Computed values

With r2SCAN+rVV10 with HSE06 band edges, we obtain for Pm-3m ZrRu(110) on F-43m AlSb(110) (remark: this method failed a lab check: a barrier's change between two metals on one substrate) an n-type Schottky barrier of 0.79 eV and a p-type Schottky barrier of 0.76 eV.
Calculations on the La0.8Dy0.2O1.5–4H-SiC interface with r2SCAN with hybrid band edges (remark: a learned potential made the glass; this method failed a lab check: barrier for electrons; 4f levels left out) yield a conduction-band offset ΔE_c (barrier for electrons) of 0.093 eV.